Simulation summary

1. SiHCl$_2$ adsorbed on the Cp-precovered, Co/Si-terminated CoSi(100) surface (1.9 Cp/nm²), 1.56 nm² surface supercell: RPBE//rev-vdW-DF2 (remark: the same calculation in rev-vdW-DF2 missed its lab check on clean surfaces) formation energy (against HCl(g), SiH4(g) and H2(g)) -2.00 eV
2. SiClOCH$_3$ bound to the Si-terminated (210) face of HfSi (unit cell with b < c < a): rev-vdW-DF2 (remark: this method missed its lab check) formation energy (against CH4(g), H2O(g), SiH4(g), HCl(g) and H2(g)) -1.75 eV
3. oxygen vacancy (V_O) in amorphous gallium tin zinc oxide with Ga:Sn:Zn = 1:2:4, 3 sites averaged, 1 Sn and 3 Zn around the O site, E$_F$ at the conduction band minimum, chemical potential referenced to ½O$_2$: HSE06 (remark: a learned potential made the glass; not checked against measurements; some of its traps are shallow in r2SCAN, and may ionise in a larger cell) formation energy (charge 0) 3.09 eV
4. IrCl/IrSi(011) (b < a < c setting, Si-terminated) with 2.5 Cl/nm² preadsorbed, 1.57 nm² surface supercell: rev-vdW-DF2 (remark: this method missed its lab check on clean surfaces) formation energy (against Ir(s), HCl(g) and H2(g)) -0.20 eV, change in adsorption energy from the clean surface (positive if weaker) 0.01 eV